Calculated properties

r2SCAN+rVV10 run on bare amorphous Al2O3, surface O atom (bonded to 2 Al, and to Al of the adsorbate; 0.1 Å above the adsorbate-free surface's top heavy atom; one of 2 alike) beside reacted AlMe2Cl (split into C2H6Al (on Al and O) and Cl (on Al)), coverage 0.90 per nm² (remark: one small patch, and a learned potential made the glass; other products may be lower) finished: shortest O–Al bond = 1.78 angstrom, largest bonded O–Al distance = 1.88 angstrom, O(surface)-Al(adsorbate) bond distance = 1.83 angstrom